First-principles data

Ba3Ta2O3S4 (P63); r2SCAN meta-GGA; atomic volume 23.3 Å³/atom
Ca2HfO4 (I4/mmm); DFT-LDA; atomic volume 13.6 Å³/atom
C3H20Cl2N2O5Pt (P-1), pressure: 1.5 GPa; MACE-MPA-0+D3(BJ) (machine-learned potential); wavenumber of the lowest-lying optical phonon at the Brillouin zone centre (negative if imaginary) -97.17 cm⁻¹
cubic Laves phase UAl2, [001] axis strained uniaxially by +2.4%; DFT (PBEsol); ρ_calc 8.632 g/cm³; mean distance to the closest neighbouring atom 2.841 Å; shortest center-to-vertex distance in the Al coordination polyhedron 2.684 Å; longest Al–neighbour distance in the first coordination sphere 2.721 Å; mean transverse strain ε_trans -0.283 % [measured: unstrained UAl2 (face-centered cubic, Fd-3m): density = 8.14 g/cm³]
BaHfPb2O6 (P4mm); AM05 (remark: doubtful: it includes the strain energy of another functional's geometry); enthalpy of formation -2.13 eV atom⁻¹
Sn2MoS2Se4 (P3m1); vdW-DF2; atomic volume 26.4 Å³/atom
Tl2Rb2TeSe (C2/c), fixed Cs2Rb2TeSe cell; DFT (PBEsol); mean distance to the closest neighbouring atom 3.549 Å; avg. NN distance at the Tl site (10 neighbors) 3.923 Å
Ge4SSe2Te (Pm), shear strain of +4.5% between the [010] and [100] directions; rev-vdW-DF2 (remark: doubtful); electron band mass 0.22 m_e